Calculated properties

According to r2SCAN+rVV10, Cs2ZnSiTe4 (P2/c) has a mean atomic volume of 39.1 Å3/atom. At the DD-RSH-CAM with spin-orbit coupling level, CsNa2BP2 (I4/mmm) shows a computed Eg^dir − Eg (DD-RSH-CAM) of 0.07 eV.